Calculated properties

1. the reaction Al(Me-amd)(CH3)2* → Al(Me-amd)(CH3)* + CH3* on Ru(0001), Me-amd: N,N'-dimethylacetamidinate: RPBE//rev-vdW-DF2 (remark: a bond is so stretched that an adsorbate may be little more than its pieces) activation barrier relative to the adsorbed reactant 0.09 eV
2. reaction MoO(PhEt)* → MoO* + PhEt* on Mo(111), PhEt: ethylbenzene: optB88-vdW//rev-vdW-DF2 (remark: the same calculation in rev-vdW-DF2 missed its lab check) activation barrier relative to the adsorbed reactant 0.72 eV
3. Rh(CH2CHCH)(CO)2* → Rh(CO)2* + CH2CHCH* on Rh(211): rev-vdW-DF2 (remark: this method missed its lab check) activation barrier relative to the adsorbed reactant 0.31 eV
4. Mo((CH3)3CN)(NH3)* dissociation to Mo(NH3)* + (CH3)3CN* on β-Mo2N(001) (Mo/N-terminated): r²SCAN+rVV10//rev-vdW-DF2 (remark: the same calculation in rev-vdW-DF2 missed its lab check; the program warned about an electronic state; the barrier may be too low, as DFT didn't follow the whole path) activation barrier relative to the adsorbed reactant 1.04 eV
5. dissociation of adsorbed IrF6 into adsorbed IrF5 and F on Ir(111): rev-vdW-DF2 (remark: this method missed its lab check) activation barrier relative to the adsorbed reactant 0.17 eV, TS energy vs. gas-phase reactant -2.17 eV
6. *CH2CH → *C2H2 + *H on theta-CuAl2(001) (Al-terminated): r²SCAN+rVV10//rev-vdW-DF2 (remark: the same calculation in rev-vdW-DF2 missed its lab check) activation barrier relative to the adsorbed reactant 1.33 eV